DFT results

Compound, System, Theory, Remark, Result
V_O–N complex (2 N in place of 2 O next to the vacancy) near the a-SiO2/a-InGaZnO4 interface in model 2, "a-InGaZnO4 side of interface 1, d = 2.3 Å", TASK, one site in one model; the glass itself may hold the carrier; involves a charge at which two N have bonded as N2 or its anion; the defect moves or rebonds away from this site; includes a wider rearrangement of the stack; an unsure charge correction; its depth differs with its charge; the same calculation in HSE06 missed its lab check, Fermi level above the amorphous InGaZnO4 VBM at which charge states +5 and 0 have equal formation energy 1.62 eV
interstitial O near the interface of amorphous Al2O3 on amorphous InGaZnO4, "0.5 Å into the amorphous InGaZnO4 from interface 2, bonded to 1 O + 1 Zn at charge +2, bonded to 1 Al + 2 In + 1 Zn at charge -2", HISS, one site in one model; a metastable level in HSE06; the glass itself may hold the carrier; not converged with the cell's size; its depth differs with its charge; the same calculation in HSE06 missed its lab check, Fermi level above the amorphous InGaZnO4 VBM at which charge states 0 and -1 have equal formation energy 2.59 eV